{"formula": "Ca6Sb5P", "sg": "P31m", "xc": "HSE06", "remark": "doubtful: it includes the strain energy of another functional's geometry", "formation energy referenced to the P-62m phases of CaP and CaSb [meV atom⁻¹]": 13.74}
{"formula": "tetragonal intermetallic MnAu5Cu", "sg": "P4/mmm", "case": "neutral copper vacancy, 28 atoms per supercell", "xc": "PBEsol+DMFT", "largest lasting magnetic moment of any d shell in the paramagnetic regime [μB]": 4.063, "maximum instantaneous local moment of a d shell [μB]": 4.129}
{"formula": "Sr2Pd4InAs3", "sg": "C222", "case": "Pt substituting for Pd (site 1 of 3), 1 in 12", "xc": "LDA", "remark": "doubtful: it includes the strain energy of another functional's geometry", "substitution energy E_sub [eV]": 0.18}
{"formula": "BaIrAlO6", "sg": "P312", "case": "(11-20) surface, 10.1 Å film", "xc": "HSE06", "VBM depth below vacuum [eV]": 6.71}
{"formula": "hexagonal yttrium gold silicide (YAuSi)", "sg": "P-62m", "xc": "PBEsol", "remark": "without LO-TO splitting", "highest Γ-point phonon frequency [1/cm]": 304}
{"formula": "cubic intermetallic CrNi7", "sg": "Fm-3m", "xc": "BEEF-vdW", "DOS within ~0.4 eV of EF [states/eV per atom]": 1.520, "electron spin polarization in an energy window around EF [%]": -10.85, "maximum local spin moment [μB]": 2.131}
{"formula": "cubic intermetallic Ti6ZnBi", "sg": "Pm-3", "case": "substitutional magnesium on the bismuth site, site fraction 1/4", "xc": "PBEsol", "remark": "doubtful: the average over energy may be far from the value at the Fermi level itself, and can even change the other way", "DOS within ~0.4 eV of EF [states/eV per atom]": 1.355}
{"formula": "trigonal tantalum titanium carbide (TaTi2C3)", "sg": "P-3m1", "case": "(10-10) slab, 10.7 Å thin film", "xc": "optB88-vdW", "DOS within ~0.2 eV of EF [states/eV per atom]": 0.307}
{"formula": "intermetallic Ta4Nb4Mo", "case": "(110) film, thickness t ≈ 14 Å (ordered-cell indices), V substitution at the outermost Nb sites", "xc": "HSE06", "calculated band-gap energy [eV]": 0.00}
{"formula": "double perovskite WMnCa2O6", "case": "neutral oxygen vacancy (next to 1 Ca, 1 Mn and 1 W), 40 atoms per supercell", "xc": "r2SCAN", "remark": "not the ground state", "avg. 1NN radial relaxation around the defect (+ outward, − inward) [Å]": 0.030, "largest host-atom relaxation distance [Å]": 0.207}
{"formula": "orthorhombic intermetallic IrRh(110)", "sg": "Pmmn", "case": "4.4 Å thin film", "xc": "HSE06", "E_vac − EF [eV]": 5.41}
{"formula": "tetragonal iridium dioxide (IrO2)", "sg": "P42/mnm", "case": "(101) slab, 5.2 Å thin film", "xc": "r2SCAN+D3(BJ)", "E_vac − EF [eV]": 5.35}
{"formula": "MgCu2O4", "sg": "Imma", "case": "neutral Mg vacancy, 28-atom cell, from the pure elements", "xc": "PBEsol", "remark": "doubtful", "formation enthalpy [eV]": 7.70}
{"formula": "triclinic Zn7MgS7Te", "sg": "P1", "case": "substitutional indium on the zinc site (site 3 of 7), site fraction 1/14", "xc": "LDA", "remark": "doubtful: it includes the strain energy of another functional's geometry", "substitution energy E_sub [eV]": 1.49}
{"formula": "triclinic lanthanum indium scandium oxide (La5InSc2O12)", "sg": "P1", "xc": "r2SCAN", "formation energy referenced to the R-3 phases of In3ScO6 and La3ScO6 [meV atom⁻¹]": 23.32}
{"formula": "tetragonal intermetallic FeCoNi3", "sg": "I4mm", "xc": "r2SCAN", "total magnetic moment per atom [Bohr magnetons per atom]": 1.36}